At the optB88-vdW//rev-vdW-DF2 level, the reaction Ru(C2H5)(Cp)* → Ru(C2H5)* + (Cp)* on Ru(10-15) (remark: the same calculation in rev-vdW-DF2 missed its lab check) shows a forward activation barrier from the adsorbed reactant of 0.25 eV.
At the r2SCAN+rVV10//rev-vdW-DF2 level, Al(CH3)2I* dissociation to Al(CH3)2* + I* at the (111) surface of molybdenum (remark: the same calculation in rev-vdW-DF2 missed its lab check) shows a forward activation barrier from the adsorbed reactant of 0.10 eV and an energy of the activated complex relative to the reactant in the gas phase of -3.92 eV.
According to RPBE//rev-vdW-DF2, the reaction H2O* → OH* + H* on Al/Ir-terminated IrAl(110) has a forward activation barrier from the adsorbed reactant of 0.56 eV and an energy of the activated complex relative to the reactant in the gas phase of 0.32 eV.
At the rev-vdW-DF2 level, the reaction (Cp)* → CHCHCHCHCH* on Rh(111) precovered with 4.0 CO per nm² (1.01 nm² cell) (remark: this method missed its lab check on clean surfaces' barriers) shows a forward activation barrier from the adsorbed reactant of 1.14 eV, a reverse activation barrier from the adsorbed product of 0.65 eV and a difference in gas-referenced transition-state energy between the covered and clean surfaces (covered − clean) of -0.28 eV.
At the r2SCAN+rVV10//rev-vdW-DF2 level, the reaction Ir(EtCp)(cod)* → Ir(cyclo[CCH2CH2CHCHCH2CH2CH])(EtCp)* + H* on Ir(111) precovered with 5.0 O per nm² (1.61 nm² cell, cod: 1,5-cyclooctadiene) (remark: the same calculation in rev-vdW-DF2 missed its lab check on clean surfaces' barriers; the barrier may be too high, as the path starts above the reactants' lowest state) shows a forward activation barrier from the adsorbed reactant of 0.83 eV and a difference in gas-referenced transition-state energy between the covered and clean surfaces (covered − clean) of 0.23 eV.
According to r2SCAN+rVV10//rev-vdW-DF2, CH3C(O)CH2O* dissociation to CH2C(O)CH2O* + H* at the (111) surface of copper (remark: the same calculation in rev-vdW-DF2 missed its lab check) has a forward activation barrier from the adsorbed reactant of 1.14 eV.
According to rev-vdW-DF2, the reaction P(CH3)2* → PCH3* + CH3* on Al-terminated θ-CuAl2(001) (remark: this method missed its lab check) has a forward activation barrier from the adsorbed reactant of 1.39 eV.
According to r2SCAN+rVV10//rev-vdW-DF2, surface decomposition of C2H4* to CH2CH* + H* on the Si termination of tetragonal-phase WSi2(112) (remark: the same calculation in rev-vdW-DF2 missed its lab check) has a forward activation barrier from the adsorbed reactant of 1.31 eV and an energy of the activated complex relative to the reactant in the gas phase of -0.31 eV.
At the rev-vdW-DF2 level, splitting of Rh(C2H5)F2* into RhF2* + C2H5* on the mixed aluminum/rhodium-terminated RhAl(110) surface (remark: this method missed its lab check) shows a forward activation barrier from the adsorbed reactant of 1.11 eV.
According to optB88-vdW//rev-vdW-DF2, bond cleavage in SiF4* forming SiF3* + F* on Si-terminated tetragonal MoSi2(112) after preadsorption of 14.5 F atoms nm⁻² (1.24 nm² cell) (remark: the same calculation in rev-vdW-DF2 missed its lab check on clean surfaces' barriers; the surface itself rearranges; the layer rearranges into a lower form than its reference; the layer has a lower arrangement that the search missed; counts from the reactant's rearranged layer; the top may be too high, as its layer is in a higher form than the reactant's; may include a further rebuilding of the surface; only an estimate, as no saddle converged) has a forward activation barrier from the adsorbed reactant of 3.34 eV.
At the rev-vdW-DF2 level, splitting of CH3N(C)CH2CH2NCH* into CH3N(C)CH2CH2N* + CH* on the mixed aluminum/nickel-terminated NiAl(110) surface (remark: this method missed its lab check) shows a forward activation barrier from the adsorbed reactant of 0.99 eV.
At the rev-vdW-DF2 level, Al–F bond cleavage in Al(CH3CH(CH2)CH3)2F* to give Al(CH3CH(CH2)CH3)2* and F* on the Al-terminated (110) surface of Al3Ti (remark: this method missed its lab check; only an estimate, as no saddle converged) shows a forward activation barrier from the adsorbed reactant of 0.51 eV and an energy of the activated complex relative to the reactant in the gas phase of -1.08 eV.